DFT results

- Ca9Nb7O24 (R-3): GGA-PBEsol ΔEf -2.93 eV atom⁻¹
- FeSc₂RuTe₆ (R3̄): r2SCAN+rVV10 maximum local magnetic moment 3.49 μ_B, saturation magnetization 0.00 T, Fermi-level spin polarization magnitude 0.00 %, lowest energy among non-FM spin configurations, referenced to FM -6 meV per magnetic atom
- Al₂SeF₄ (Amm2): r2SCAN+rVV10 net magnetic moment μ 0.00 Bohr magnetons per atom
- Ba₄CeIr₂O₁₂ (R3̄m), (0001) facet: r2SCAN meta-GGA ionization potential 4.28 eV
- Sr2RuO5 (P21/c): HSE06 hybrid DFT maximum local magnetic moment 0.90 μ_B, saturation magnetization 0.00 T, lowest energy among non-FM spin configurations, referenced to FM -3 meV per magnetic atom
- TaPd₂Se₄ (Pmc2₁): r2SCAN+rVV10 ΔEf -0.62 eV atom⁻¹
- S (P3₂21): rev-vdW-DF2 ρ_calc 2.25 g/cc, E_compound − E_competing phases 17 meV atom⁻¹ [experimental value: S (rhombic α, Fddd): density 2.07 g/cm³ (293 K)]
- La₂BeGeSiB (P6₃mc): GGA-PBEsol ΔEf -0.57 eV atom⁻¹
- ordered Ba₀.₄Ca₀.₆O (P3̄m1): r2SCAN meta-GGA net magnetic moment μ 0.00 Bohr magnetons per atom
- Ca₄SnBi₄ (P2₁2₁2₁): r2SCAN meta-GGA ρ_calc 6.28 g/cc, E_compound − E_competing phases 30 meV atom⁻¹, E_coh 3.11 eV atom⁻¹
- Cu₂RhO₂F (P6₃/mmc): r2SCAN meta-GGA ρ_calc 7.04 g/cc, E_compound − E_competing phases 221 meV atom⁻¹, E_coh 4.07 eV atom⁻¹, DOS at EF 0.73 per eV per atom
- TiTa₄C₄As (P6₃/mmc): r2SCAN meta-GGA G 173.9 GPa, Young's modulus E 431 GPa
- Tl4SiO4 (P42/n): HSE06 under pressure (with r2SCAN's cells and pressures) HSE06 volume deformation potential of the minimum direct band gap 1.06 eV
- FeMoF₆ (Imma): r2SCAN+U E_compound − E_competing phases 32 meV atom⁻¹
- Si(SeO₃)₂ (P6₃mc), (112̄2) facet: r2SCAN meta-GGA surface energy per unit area 0.30 J m-2
- BaSO₄ (P6₂22), compare: structure: LDA against the same structure relaxed again LDA energy relative to the lower-energy structure reported for its trial 68 meV atom⁻¹
- FeMo₃O₆ (Pc): r2SCANh calculated smallest direct gap 0.61 eV, ρ_calc 6.64 g/cc, E_compound − E_competing phases 46 meV atom⁻¹
- 1T-VSe2 (P-3m1), scheme: MBD-FI, parts: layers: HSE06+TS (on r2SCAN+rVV10's structures) HSE06 exfoliation energy E_exf with TS dispersion correction 31.1 meV Å⁻²
- Y₂Mn₂Te₅ (P6₃/mmc): r2SCAN+rVV10 ΔEf -1.14 eV atom⁻¹
- Ba2ZnMoO6 (Pmc21): r2SCAN meta-GGA net magnetic moment μ 0.00 Bohr magnetons per atom
- PdTe₁₅O₃₁ (P1), (100) facet: r2SCAN+rVV10 surface energy per unit area 0.57 J m-2
- La₂WO₅(O₂) (P2₁): r2SCAN+rVV10 net magnetic moment μ 0.00 Bohr magnetons per atom
- Ti₂Ni₄P₃ (P6̄2m): r2SCAN+rVV10 ρ_calc 6.53 g/cc, E_compound − E_competing phases 4 meV atom⁻¹, E_coh 5.40 eV atom⁻¹, DOS at EF 0.68 per eV per atom
- NiPdO₃ (R3̄), start: r²SCAN: spin-polarised G₀W₀@r2SCAN (with r2SCAN+U's spin-orbit coupling added) r2SCAN+G0W0 band gap with SOC 1.99 eV, CBM spin splitting (G0W0+SOC, r²SCAN starting point) 0.00 eV, r2SCAN+G0W0+SOC separation between the conduction band edge and the lowest unoccupied d state 0.00 eV